DFT (PBEsol) gives a (111) diamond face strained by +3% with hydrogen on two thirds of its sites and CH3 on the rest a ΔE_graft of 0.324 eV per site.
DFT (PBEsol) gives diamond (111) with mixed Cl/F/H termination (1/3 ML each) under +2% strain a ΔE_graft of 0.815 eV per site.
DFT (PBEsol) gives the Si(111) surface with 2/3 ML of H and 1/3 ML of Br at a strain of −3% a ΔE_graft of -0.258 eV per site.
Our DFT code (LDA) predicts that Si(111) with mixed F/NC/P termination (1/3 ML each) under +3% strain has a ΔE_graft of -0.303 eV per site, an ionisation energy of 7.07 eV and an electron affinity χ_s of 6.79 eV.
DFT (PBEsol) gives bromine on the (111) silicon face of zinc-blende SiC with −2% applied strain a ΔE_graft of 0.329 eV per site.
Our DFT code (LDA) predicts that CN-terminated Si-face 3C-SiC(111) under +2.5% strain has a ΔE_graft of 0.149 eV per site, an ionisation energy of 10.6 eV and an electron affinity χ_s of 9.44 eV.
DFT (PBEsol) predicts that C-face 3C-SiC(111) terminated with 1/3 CN, 1/3 H and 1/3 SiH3 under +2.6% strain has a ΔE_graft of 0.137 eV per site.
DFT (PBEsol) predicts that CN/Ge(111) under +1.2% strain has a ΔE_graft of 0.280 eV per site.
DFT (PBEsol) gives +3%-strained Si(111) with a 1:1:1 mixed CH3/Cl/H termination a ΔE_graft of -0.141 eV per site.
VASP (PBE) predicts that C-face 3C-SiC(111) with 1/3 ML each of CN, F and P under −1.5% strain has a ΔE_graft of 0.696 eV per site, an ionisation energy of 9.05 eV and an electron affinity χ_s of 7.81 eV.
DFT (PBEsol) predicts that a (111) diamond face strained by −1% with hydrogen on two thirds of its sites and OH on the rest has a ΔE_graft of 0.308 eV per site.
DFT (PBEsol) predicts that mixed H/SH-terminated Ge(111) (H:SH = 2:1) has a ΔE_graft of -0.118 eV per site.
Our DFT code (LDA) gives C-face 3C-SiC(111) terminated with 2/3 ML CN and 1/3 ML SiH3 under −0.5% strain a ΔE_graft of 0.826 eV per site, an ionisation energy of 8.37 eV and an electron affinity χ_s of 7.09 eV.
VASP (PBE) predicts that the C-terminated 3C-SiC(111) surface fully covered with H, N and SH in a 1:1:1 ratio has a ΔE_graft of -0.178 eV per site, an ionisation energy of 5.46 eV and an electron affinity χ_s of 4.11 eV.
VASP (PBE) gives ⅔ CN + ⅓ Br on the Si face of 3C-SiC(111) a ΔE_graft of 0.241 eV per site, an ionisation energy of 9.16 eV and an electron affinity χ_s of 7.81 eV.
Our DFT code (LDA) predicts that CH3/H/SH-terminated Si(111) (1:1:1) at a strain of +2% has a ΔE_graft of -0.0903 eV per site and an electron affinity χ_s of 4.24 eV.
Our DFT code (LDA) predicts that the (111) silicon face of cubic SiC strained by +3% and functionalized with one-third of a monolayer each of chlorine, fluorine and hydrogen has a ΔE_graft of -0.680 eV per site and an ionisation energy of 6.86 eV.
VASP (PBE) gives the 1:1:1 Br/H/SiH3-terminated Si(111) surface (ε = +0.7%) a ΔE_graft of -0.242 eV per site, an ionisation energy of 4.94 eV and an electron affinity χ_s of 4.41 eV.
Our DFT code (LDA) gives ⅓ CH3 + ⅓ OH + ⅓ SiH3 on Si(111) at −1% strain a ΔE_graft of -0.193 eV per site.
DFT (PBEsol) gives Si-face 3C-SiC(111) with mixed F/H/NH2 termination (1/3 ML each) under −3% strain a ΔE_graft of -0.514 eV per site.
DFT (PBEsol) gives F/NH2/OLi-terminated diamond (111) (1:1:1, ε = +3%) a ΔE_graft of 0.764 eV per site.
VASP (PBE) predicts that As on Ge(111) at +0.5% strain has a ΔE_graft of 0.0310 eV per site, an ionisation energy of 4.77 eV and an electron affinity χ_s of 4.71 eV.
VASP (PBE) gives Si-face 3C-SiC(111) terminated with 2/3 H and 1/3 SH under −2% strain a ΔE_graft of -0.0914 eV per site.
DFT (PBEsol) predicts that −2% strained Si(111) with a mixed 2:1 H/SH termination has a ΔE_graft of -0.150 eV per site.
VASP (PBE) gives ⅓ Br + ⅓ CN + ⅓ OCH3 on Si(111) at −1.5% strain a ΔE_graft of -0.387 eV per site, an ionisation energy of 5.68 eV and an electron affinity χ_s of 5.24 eV.
DFT (PBEsol) predicts that Si(111) with mixed As/OH/Sb termination (1/3 ML each) under +1.4% strain has a ΔE_graft of -0.561 eV per site.
Our DFT code (LDA) predicts that a (111) diamond face strained by −2.5% with hydrogen on two thirds of its sites and CN on the rest has a ΔE_graft of 0.117 eV per site, an ionisation energy of 7.67 eV and an electron affinity χ_s of 3.53 eV.
Our DFT code (LDA) gives a 2:1 mixed SH/SiH3 monolayer on Si(111) a ΔE_graft of -0.425 eV per site.
Our DFT code (LDA) predicts that CH3/Cl/SiH3-terminated Si(111) (1:1:1) at a strain of −1% has a ΔE_graft of -0.237 eV per site.